monoclinic HfO2 (P21/c), Lu on Hf's site next to interstitial Li, in its lowest form at each charge | DD-r2SCAN (remark: not checked against measurements) | minimum principal component of the elastic dipole tensor for q = 0 (positive = expansive): 4.0 eV | intermediate principal elastic dipole component, charge 0 (sign convention: positive = expansive): 8.6 eV | elastic dipole tensor, max. principal value (q = 0, > 0 for expansion): 13.9 eV
baddeleyite (ZrO₂), pair made of oxygen-site nitrogen and zirconium-site magnesium (NO–MgZr), ground-state structure at each charge state q | r2SCAN (remark: the supercell may bias an open shell's anisotropy; not checked against measurements) | minimum eigenvalue of the elastic dipole tensor P(q = +2), electron chemical potential at the VBM (positive for a defect that expands the host): 1.7 eV | intermediate principal value of the elastic dipole tensor (positive = expansive) for charge state +2, Fermi level at the VBM: 7.3 eV | largest principal value of the elastic dipole tensor in charge state +2 with the Fermi level at the VBM (positive for lattice expansion): 9.2 eV
sapphire (Al₂O₃), carbon interstitial (Cᵢ), ground-state structure at each charge state q | HSE06 (remark: not checked against measurements) | minimum principal component of the elastic dipole tensor for q = 0 (positive = expansive): 13.5 eV | intermediate principal elastic dipole component, charge 0 (sign convention: positive = expansive): 15.5 eV | elastic dipole tensor, max. principal value (q = 0, > 0 for expansion): 28.2 eV
alpha-quartz SiO₂, pair made of a fluorine interstitial and silicon-site zirconium (Fᵢ–Zr(Si)), ground-state structure at each charge state q | DD-r2SCAN (remark: not checked against measurements) | minimum eigenvalue of the elastic dipole tensor P(q = -1), electron chemical potential at the VBM (positive for a defect that expands the host): 4.7 eV | intermediate principal value of the elastic dipole tensor (positive = expansive) for charge state -1, Fermi level at the VBM: 8.1 eV | largest principal value of the elastic dipole tensor in charge state -1 with the Fermi level at the VBM (positive for lattice expansion): 17.4 eV
wurtzite GaN (P63mc), Ca on Ga's site next to Fe on Ga's site, in its lowest form at each charge | DD-r2SCAN (remark: not checked against measurements) | minimum principal component of the elastic dipole tensor for q = 0 (positive = expansive): 10.6 eV | intermediate principal elastic dipole component, charge 0 (sign convention: positive = expansive): 16.1 eV | elastic dipole tensor, max. principal value (q = 0, > 0 for expansion): 16.1 eV
4H-SiC, pair made of silicon-site vanadium and carbon-site boron, ground-state structure at each charge state q | HSE06 (remark: not checked against measurements) | minimum principal component of the elastic dipole tensor for q = 0 (positive = expansive): 2.1 eV | intermediate principal elastic dipole component, charge 0 (sign convention: positive = expansive): 12.0 eV | elastic dipole tensor, max. principal value (q = 0, > 0 for expansion): 12.0 eV
HfZrO4 (Pc), La on Zr's site next to Y on Hf's site, an ordered alloy, in its lowest form at each charge | DD-r2SCAN (remark: not checked against measurements) | minimum principal component of the elastic dipole tensor for q = 0 (positive = expansive): 24.6 eV | intermediate principal elastic dipole component, charge 0 (sign convention: positive = expansive): 28.8 eV | elastic dipole tensor, max. principal value (q = 0, > 0 for expansion): 34.4 eV
zircon-type HfSiO₄, pair made of hafnium-site titanium and hafnium-site lanthanum (TiHf–LaHf), ground-state structure at each charge state q | DD-r2SCAN (remark: the supercell may bias an open shell's anisotropy; not checked against measurements) | minimum principal component of the elastic dipole tensor for q = 0 (positive = expansive): 14.9 eV | intermediate principal elastic dipole component, charge 0 (sign convention: positive = expansive): 18.4 eV | elastic dipole tensor, max. principal value (q = 0, > 0 for expansion): 22.5 eV
rutile GeO₂, zinc interstitial (Znᵢ), minimum-energy geometry along the jump path | HSE06 (remark: not checked against measurements) | minimum eigenvalue of the elastic dipole tensor P(q = +2), electron chemical potential at the VBM (positive for a defect that expands the host): 10.0 eV | intermediate principal value of the elastic dipole tensor (positive = expansive) for charge state +2, Fermi level at the VBM: 25.2 eV | largest principal value of the elastic dipole tensor in charge state +2 with the Fermi level at the VBM (positive for lattice expansion): 33.4 eV
cubic Y₂O₃ (Ia3̄, cubic), pair made of the oxygen vacancy and yttrium-site hafnium (VO–HfY), ground-state structure at each charge state q | HSE06 (remark: not checked against measurements) | minimum eigenvalue of the elastic dipole tensor P(q = +1), electron chemical potential at the VBM (positive for a defect that expands the host): -7.8 eV | intermediate principal value of the elastic dipole tensor (positive = expansive) for charge state +1, Fermi level at the VBM: -5.9 eV | largest principal value of the elastic dipole tensor in charge state +1 with the Fermi level at the VBM (positive for lattice expansion): -3.8 eV
BN (F-43m), Be on B's site next to a vacancy of N, in its lowest form at each charge | r2SCAN (remark: not checked against measurements) | minimum eigenvalue of the elastic dipole tensor P(q = +1), electron chemical potential at the VBM (positive for a defect that expands the host): 2.8 eV | intermediate principal value of the elastic dipole tensor (positive = expansive) for charge state +1, Fermi level at the VBM: 11.2 eV | largest principal value of the elastic dipole tensor in charge state +1 with the Fermi level at the VBM (positive for lattice expansion): 11.2 eV
wurtzite AlN, pair made of aluminum-site titanium and nitrogen-site sulfur (TiAl–SN), ground-state structure at each charge state q | DD-r2SCAN (remark: not checked against measurements) | minimum eigenvalue of the elastic dipole tensor P(q = +1), electron chemical potential at the VBM (positive for a defect that expands the host): 20.8 eV | intermediate principal value of the elastic dipole tensor (positive = expansive) for charge state +1, Fermi level at the VBM: 22.2 eV | largest principal value of the elastic dipole tensor in charge state +1 with the Fermi level at the VBM (positive for lattice expansion): 22.9 eV
hexagonal La2O3 (P-3m1), Hf on La's site next to Zr on La's site, in its lowest form at each charge | DD-r2SCAN (remark: not checked against measurements) | minimum principal component of the elastic dipole tensor for q = 0 (positive = expansive): -17.2 eV | intermediate principal elastic dipole component, charge 0 (sign convention: positive = expansive): -6.0 eV | elastic dipole tensor, max. principal value (q = 0, > 0 for expansion): -0.9 eV